Computed values

Formula, Symmetry, Theory, Result, expt.
V12Co8ZnSi3, "R-3m, no. 166", r2SCAN, mean energy of a set of vacancies 2.27 eV, -
beta-NaLiSO4, "P31c, no. 159", DD-r2SCANH, computed band gap 10.7 eV, -
Ag31Pb2Cu16O4(PO4)15, "P1, no. 1", r2SCAN, "holes' least distance to the next band, among the states near their edge 0.03 eV; distance from the holes' edge to the other spin's 0.00 eV", -
PbO2, "I41/amd, no. 141", r2SCAN, density 8.27 g/cm³; energy above competing phases 76 meV/atom; cohesive energy 3.72 eV/atom, "PbO2 (P42/mnm): density = 9.38 g/cm³ (298 K), cohesive energy = 970.7 kJ/mol (298 K)"